Calculated properties

1. Fe7Pt in Cmmm, orthorhombic, +2% biaxial strain in the (010) plane, other dimensions held: GGA-PBEsol (remark: doubtful) E_strain 13.08 meV atom⁻¹
2. CH7Ga3O in P-1, -1.2% biaxial strain in the (010) plane: rVV10 E_strain 0.137 meV atom⁻¹, mean in-plane stress σ_∥ (positive = tensile) -0.104 GPa